First-principles data

HfO2 (Pca21), Si on Hf's site, charge -1, spin 1/2, about C1 symmetry, nucleus: O with 1 Si at 1.71 Å and 2 Hf at 2.11 to 2.23 Å, 1.71 Å from the atom with the most spin | PBEsol on HSE06 geometries (remark: the electron may be partly the host's own) | ¹⁷O hyperfine coupling (A_xx + A_yy + A_zz)/3: -49.6 MHz | ¹⁷O anisotropic HFCC A_aniso (A∥ = A_iso + 2A_aniso): -7.09 MHz | ¹⁷O quadrupole coupling constant: 3.07 MHz | net unpaired spin inside the atomic Voronoi polyhedron: 0.049 electrons
alpha-quartz SiO2 (P3221), B on Si's site next to B on Si's site, charge -1, spin 1/2, about C1 symmetry, nucleus: O with 1 B at 1.43 Å and 1 Si at 1.59 Å, 2.39 Å from the atom with the most spin | HSE06 | ¹⁷O hyperfine coupling (A_xx + A_yy + A_zz)/3: -5.86 MHz | ¹⁷O anisotropic HFCC A_aniso (A∥ = A_iso + 2A_aniso): -10.4 MHz | ¹⁷O quadrupole coupling constant: -6.47 MHz | η_Q: 0.39 | net unpaired spin inside the atomic Voronoi polyhedron: 0.056 electrons | s-orbital spin population in the atom's PAW sphere: 0.001 electrons